Computed values

rev-vdW-DF2 predicts that Sn2Ge2SeSTe2 in Pm (2 + 2 superlattice) has an average nearest-neighbor distance around Se (CN = 3) of 2.697 Å and an average nearest-neighbor distance around S (CN = 3) of 2.581 Å. rev-vdW-DF2 gives SnPtSe4 in C2/m, #12 an average nearest-neighbor distance around Se (CN = 3) of 2.639 Å. r2SCAN+D3(BJ) predicts that HfSSe in C2/m, #12 has an average nearest-neighbor distance around Se (CN = 3) of 2.654 Å. rev-vdW-DF2 predicts that SnGe3S2TeSe in Pm, #6 (1/1 superlattice) has an average nearest-neighbor distance around Se (CN = 3) of 2.619 Å and an average nearest-neighbor distance around Te (CN = 3) of 2.859 Å. DFT (PBEsol) predicts that ZrSnSe2S2 in Cmm2, #35 (4/4 superlattice) has an average nearest-neighbor distance around Se (CN = 3) of 2.656 Å. PBE+D3(BJ) predicts that HfZrS2TeSe in Pm, #6 (1/1 superlattice) has an average nearest-neighbor distance around Se (CN = 3) of 2.687 Å and an average nearest-neighbor distance around Te (CN = 3) of 2.885 Å. rev-vdW-DF2 predicts that Mn2S2TeSe in Pm, #6 (1/1 superlattice) has an average nearest-neighbor distance around Se (CN = 3) of 2.451 Å and an average nearest-neighbor distance around Te (CN = 3) of 2.668 Å. PBE+D3(BJ) predicts that HfZrSeSTe2 in Pm, #6 (2/2 superlattice) has an average nearest-neighbor distance around Se (CN = 3) of 2.660 Å and an average nearest-neighbor distance around S (CN = 3) of 2.540 Å.